Computed values

Calculations on the reaction Ru(CH2C(CH)CH2)* → Ru* + CH2C(CH)CH2* on Al/Ru-terminated RuAl(110) with optB88-vdW//rev-vdW-DF2 (remark: the same calculation in rev-vdW-DF2 missed its lab check; the barrier may be far too high, as the path may not begin at the reactant's lowest pose) yield an activation energy from the adsorbed reactant of 1.02 eV.
Calculations on the reaction Ir(MeCp)(cod)* → Ir(cyclo[CCH2CH2CHCHCH2CH2CH])(MeCp)* + H* on Ir(111) precovered with 5.0 O per nm² (1.61 nm² cell, cod: 1,5-cyclooctadiene) with RPBE//rev-vdW-DF2 (remark: the reactant is unbound in this method, so this means little) yield an activation energy from the adsorbed reactant of 1.36 eV.
With r²SCAN+rVV10//rev-vdW-DF2, we obtain for the decomposition of surface-bound RuCl4 to surface-bound RuCl3 and Cl on Ru(0001) with 15.7 coadsorbed Zn atoms per nm² (1.02 nm² cell) (remark: the same calculation in rev-vdW-DF2 missed its lab check on clean surfaces' barriers; may be bound too weakly, as this method favours another spin) an activation energy from the adsorbed reactant of 0.42 eV, an apparent activation energy relative to the gas-phase reactant of -4.00 eV and an E_TS(covered) − E_TS(clean), both relative to the gas phase of 2.44 eV.
Calculations on the reaction Rh(EtCp)(cod)* → Rh(cyclo[C(CHCH3)CHCHCHCH])(cod)* + H* on Rh(111) precovered with 10.2 H per nm² (1.57 nm² cell, cod: 1,5-cyclooctadiene) with rev-vdW-DF2 (remark: this method missed its lab check on clean surfaces' barriers) yield an activation energy from the adsorbed reactant of 0.39 eV and an E_TS(covered) − E_TS(clean), both relative to the gas phase of 0.23 eV.
Calculations on the decomposition of surface-bound HCOOH to surface-bound CHOH and O on Mo(321) with 7.2 coadsorbed Cl atoms per nm² (1.11 nm² cell) with rev-vdW-DF2 (remark: this method missed its lab check on clean surfaces' barriers; the layer rearranges into a higher form than its reference, and a lower one may exist) yield an activation energy from the adsorbed reactant of 0.32 eV, a reverse activation barrier from the separately adsorbed products of 1.30 eV and an E_TS(covered) − E_TS(clean), both relative to the gas phase of 0.64 eV.